DFT results

G0W0 with spin-orbit coupling predicts that In4TeSe3 [R3m] has a calculated bandgap energy of 1.27 eV.
r2SCAN gives the lithium vanadium fluoride Li2VF6 [C2/m] a crystallographic density Dx of 3.07 g/cm3, a ΔE vs. competing phases of 22 meV atom⁻¹ and a cohesion energy of 4.64 eV per atom.